r2SCAN meta-GGA gives ScCdInO4 (space group Imma) (+3% uniaxial strain along [100], other dimensions held) an orientationally averaged effective hole mass (harmonic average) of 2.034 m0.
DFT (PBE) predicts that LuScTaNbO8 (space group P2) (+3% biaxial strain in the (010) plane) has an orientationally averaged effective hole mass (harmonic average) of 2.076 m0, a strain energy of 20.63 meV atom⁻¹ and an average in-plane normal stress (+ tensile, − compressive) of 8.836 GPa.
DFT (PBE) gives nitratine (NaNO3) (space group R-3c) (+1.5% biaxial strain in the (11-20) plane) (remark: doubtful) an orientationally averaged effective hole mass (harmonic average) of 7.081 m0.
r2SCAN meta-GGA predicts that HfTiZr2O8 (space group P-42m) (remark: doubtful) has an orientationally averaged effective hole mass (harmonic average) of 2.442 m0.